| Crystal | Space group | System | Theory | Remark | Result |
|---|---|---|---|---|---|
| monoclinic HfO2 | No. 14 | arsenic incorporated on the oxygen sublattice, on the O site with 3 Hf neighbours at a mean 2.08 Å, net spin 0 μB at charge +1 and 1 μB at charge 0 | HSE | it has rearranged away from the named sites; one charge is never the lowest (negative U); such barriers missed their lab check, and real ones can be far lower | activation barrier for capture of an electron at charge +1, Marcus model 0.02 eV |
| β-Si3N4 | P63/m | interstitial Ti, net spin 3 μB at charge +1 and 2 μB at charge 0 | HISS | one charge is never the lowest (negative U); the carrier changes its orbital on the way; such barriers missed their lab check, and real ones can be far lower | activation barrier for capture of an electron at charge +1, Marcus model 0.00 eV |
| Si | - | substitutional selenium impurity next to hydrogen at an interstitial site, net spin 0 μB at charge +1 and 1 μB at charge 0 | DD-r2SCAN | depends on the cell's size; such barriers missed their lab check, and real ones can be far lower | activation barrier for capture of an electron at charge +1, Marcus model 0.03 eV |
| 4H-SiC | No. 186 | iridium at an interstitial site, net spin 1 μB at charge +2 and 0 μB at charge +1, in a metastable form at charge +1 | HISS | one charge is never the lowest (negative U); a lower electronic state was found; other motions may carry the capture; such barriers missed their lab check, and real ones can be far lower | activation barrier for capture of an electron at charge +2, Marcus model 0.29 eV |
| α-quartz SiO2 | P3221 | interstitial N, net spin 1 μB at charge -2 and 0 μB at charge -3, in a metastable form at charge -2 | HSE | one charge is never the lowest (negative U); an unsure charge correction; the carrier moves to other atoms on the way, and a lower barrier may exist; one vibration describes it poorly; such barriers missed their lab check, and real ones can be far lower | Marcus barrier for hole capture in charge state -3 1.42 eV |
| cubic In2O3 | - | native oxygen interstitial, net spin 1 μB at charge -1 and 0 μB at charge -2 | HSE | one charge is never the lowest (negative U); the host also self-traps holes; such barriers missed their lab check, and real ones can be far lower | Marcus barrier for hole capture in charge state -2 0.11 eV |
| monoclinic ZrO2 | P21/c | Mo on Zr's site, net spin 1 μB at charge +1 and 2 μB at charge 0 | DD-r2SCAN | the host also self-traps holes; such barriers missed their lab check, and real ones can be far lower | Marcus barrier for hole capture in charge state 0 0.81 eV |
| GaN | - | arsenic incorporated on the nitrogen sublattice next to a gallium vacancy, net spin 1 μB at charge 0 and 0 μB at charge -1 | HSE | the same atoms are lower as another defect; it has rearranged away from the named sites; other motions may carry the capture; the carrier changes its orbital on the way; one vibration describes it poorly; one charge is never the lowest (negative U); such barriers missed their lab check, and real ones can be far lower | Marcus barrier for hole capture in charge state -1 0.54 eV |
| diamond-cubic Ge | Fd-3m | Ga on Ge's site next to a vacancy of Ge, net spin 0 μB at charge -1 and 1 μB at charge -2 | HISS | the spin is unsure; other motions may carry the capture; such barriers missed their lab check, and real ones can be far lower | Marcus barrier for hole capture in charge state -2 0.52 eV |
| AlN | - | hydrogen at an interstitial site, net spin 0 μB at charge +1 and 1 μB at charge 0, in a metastable form at charge +1 | DD-r2SCAN | one charge is never the lowest (negative U); one vibration describes it poorly; other motions may carry the capture; from an extrapolated curve; such barriers missed their lab check, and real ones can be far lower | Marcus barrier for hole capture in charge state 0 0.12 eV |
| zinc-blende SiGe | F-43m | interstitial vanadium (V, which isn't a vacancy), an ordered alloy, net spin 2 μB at charge +1 and 1 μB at charge 0, in a metastable form at charge +1 | HSE | a lower electronic state was found; the spin is unsure; the carrier changes its orbital on the way; such barriers missed their lab check, and real ones can be far lower | activation barrier for capture of an electron at charge +1, Marcus model 0.01 eV; Marcus barrier for hole capture in charge state 0 1.50 eV |
| InGaZnO4 | P2/m | N on O's site, with its cations ordered, on the O site with 2 Ga + 2 Zn neighbours at a mean 1.99 Å, net spin 2 μB at charge +3 and 1 μB at charge +2 | DD-r2SCAN | one charge is never the lowest (negative U); the spin is unsure; an unsure charge correction; such barriers missed their lab check, and real ones can be far lower | activation barrier for capture of an electron at charge +3, Marcus model 0.11 eV; classical thermal barrier for hole capture from the 1D configuration-coordinate model, starting charge state +2 0.01 eV; Marcus barrier for hole capture in charge state +2 0.00 eV |
| beta-Ga2O3 | C2/m | Li on Ga's site, on the Ga site with 4 O neighbours at a mean 1.84 Å, net spin 1 μB at charge -1 and 0 μB at charge -2, in a metastable form at charge -2 | HISS | the host also self-traps holes; such barriers missed their lab check, and real ones can be far lower | Marcus barrier for hole capture in charge state -2 0.15 eV |
| hexagonal La2O3 | - | lanthanum vacancy, net spin 1 μB at charge -2 and 0 μB at charge -3 | HSE | one charge is never the lowest (negative U); from an extrapolated curve; such barriers missed their lab check, and real ones can be far lower | activation barrier for capture of an electron at charge -2, Marcus model 1.63 eV |
| Si2N2O | No. 36 | aluminum incorporated on the silicon sublattice, net spin 1 μB at charge 0 and 0 μB at charge -1 | DD-r2SCAN | the carrier changes its orbital on the way; such barriers missed their lab check, and real ones can be far lower | Marcus barrier for hole capture in charge state -1 0.06 eV |
| alpha-Al2O3 | - | selenium incorporated on the oxygen sublattice, net spin 1 μB at charge +3 and 0 μB at charge +2, in a metastable form at charge +3 and +2 | r²SCAN | one charge is never the lowest (negative U); one vibration describes it poorly; such barriers missed their lab check, and real ones can be far lower | activation barrier for capture of an electron at charge +3, Marcus model 1.48 eV; classical thermal barrier for hole capture from the 1D configuration-coordinate model, starting charge state +2 0.00 eV; Marcus barrier for hole capture in charge state +2 0.01 eV |